DFT results

1. antipolar o-Hf$_{0.5}$Zr$_{0.5}$O$_2$ (001) film (Pbca, freestanding, 6 cation layers thick), indexed on a 10.0 × 5.2 × 5.1 Å cell, Hf and Zr in alternate planes, bare, doped with 2 La for Hf and 1 O vacancy per 53 Å² cell, dopants in the outermost cation layer: PBEsol on r²SCAN+rVV10 geometries (remark: not checked against measurements) dopant solution energy (source: hexagonal La$_2$O$_3$, sink: monoclinic HfO$_2$) -0.863 eV per La, E$_{vac}$ offset change vs. undoped film (dopant-side face − far face) -1.31 eV
2. unsupported 6-cation-layer (111) slab cleaved from ferroelectric o-ZrO$_2$ (Pca21), polar axis c, with 1 × (OH⁻ added on the positive face and H⁺ added on the negative face), doped with 1 La for Zr and 1 interstitial H per 46 Å² cell, dopants in the outermost cation layer at the polarization's negative face: PBEsol on r²SCAN+rVV10 geometries (remark: not checked against measurements) energy of solution of hexagonal La$_2$O$_3$ with uptake of H$_2$O and formation of monoclinic ZrO$_2$ -1.644 eV per La